DFT results

formula & space group & case & method & remark & result & lab value \\
\hline
Sc2MnFeSi2 & P-4m2 & - & revTPSS & - & mean density of states in a window of roughly ±0.2 eV centred on E$_F$ 0.801 states/eV per atom; spin polarisation near the Fermi level -32.65 %; maximum local spin moment 2.127 Bohr magnetons & - \\
Ag & Fm-3m & - & GGA-PBE & - & mean density of states in a window of roughly ±0.2 eV centred on E$_F$ 0.277 states/eV per atom & - \\
monoclinic N$_3$Nb$_2$Ta$_4$ & Cm & (001)-plane biaxial strain: +1% & GGA-PBE & - & mean density of states in a window of roughly ±0.2 eV centred on E$_F$ 0.377 states/eV per atom & - \\
K3Fe2CoF9 & P4/mmm & - & PBE+U & - & maximum local spin moment 3.790 Bohr magnetons & - \\
K2SnGeCl6 & Pm & -1.5% biaxial strain in the (100) plane & LAK & doubtful & hole effective mass m$_h$* harmonically averaged over directions 1.121 m₀ & - \\
monoclinic Co$_4$IrSi$_{10}$ & C2/m & - & GFN1-xTB (tight binding) & - & volume 14 Å3/atom & - \\
hexagonal BiLi$_6$N & P-6m2 & - & DFT-LDA & - & mean density of states in a window of roughly ±0.2 eV centred on E$_F$ 0.049 states/eV per atom & - \\
trigonal AuIn$_2$ & P-3m1 & keeping the CuIn$_2$ lattice & GGA-PBEsol & - & mean density of states in a window of roughly ±0.2 eV centred on E$_F$ 0.300 states/eV per atom; mean Fermi speed 11.31 10⁵ m/s & - \\
monoclinic Pt$_3$Si$_4$Ti & Pm & (001)-plane biaxial strain: -2.25% & r²SCAN & - & volume 15 Å3/atom & - \\
cubic scandium(III) nitride & - & - & GGA-PBE & - & polycrystalline P-wave velocity 9.824 km/s; polycrystalline transverse sound velocity 6.088 km/s; θ$_D$ from elastic constants 887.0 K & Debye temperature = 721 K \\
orthorhombic IrO$_4$W & Cmmm & - & PW91 & - & heat of formation -1.5 eV/atom & - \\
MoB & I41/amd & -1.6% biaxial strain in the (001) plane & DFT-LDA & - & strain energy per atom 11.44 meV atom⁻¹; average in-plane stress (tensile positive) -11.46 GPa & - \\
Ni3Au3Sn2 & Pm & - & GGA-PBE & - & volume 16 Å3/atom & - \\
MgPbSe2 & R-3m & - & MACE-MPA-0 (machine-learned potential) & - & Hill shear modulus 26.74 GPa; E$_{VRH}$ 68.47 GPa; C$_{11}$ 82.14 GPa; C$_{12}$ 34.42 GPa; C$_{13}$ 36.83 GPa; C$_{33}$ 87.26 GPa & - \\
hexagonal ReSeTe & P-6m2 & - & DFT-LDA & doubtful & volume 21 Å3/atom & - \\
cubic strontium molybdenum trioxide & - & - & PET-MAD-S 1.6 (machine-learned potential) & - & K$_0$ 173 GPa & - \\
WHfS4 & R3m & - & PBE+D3(BJ) & - & heat of formation -1.1 eV/atom & - \\
monoclinic Fe$_4$Ni$_5$Pt & P2/m & (100)-plane biaxial strain: -4.5% & GGA-PBE & - & calculated VBM–CBM gap 0.0 eV & - \\
orthorhombic Ag$_{12}$AuIn$_3$ & Pmmm & +1.6% uniaxial deformation along [010] & r²SCAN & - & maximum first-shell Ag–neighbour separation r$_{max}$ 3.051 angstrom; strain averaged over the two transverse directions -0.547 % & - \\
LiZrNbAg & Pmm2 & on the lattice of LiZrNbCu & GGA-PBE & - & average nearest-neighbor distance 2.629 angstrom; average distance from the Ag site to its 11 nearest neighbors 2.830 angstrom & - \\
monoclinic Al$_2$AsN & Cm & (010)-plane biaxial strain: +1% & optB88-vdW & - & mean density of states in a window of roughly ±0.2 eV centred on E$_F$ 0.049 states/eV per atom & - \\
rhombohedral As$_2$Sn$_2$Sr & R-3m & (0001)-plane biaxial strain: +1.6% & GGA-PBEsol & without LO-TO splitting & highest Γ-point phonon frequency 180 cm^-1 & - \\
orthorhombic AlGaInSb$_3$ & Imm2 & - & GGA-PBEsol & - & heat of formation -0.1 eV/atom & - \\
rhombohedral ordered InTe$_{0.5}$S$_{0.5}$ & R-3m & - & GGA-PBE & - & crystal density 6.024 g/cm3; average nearest-neighbor distance 2.947 angstrom; a 4.245 angstrom; lattice constant c 20.63 angstrom; average distance from the In site to its 6 nearest neighbors 2.997 angstrom & - \\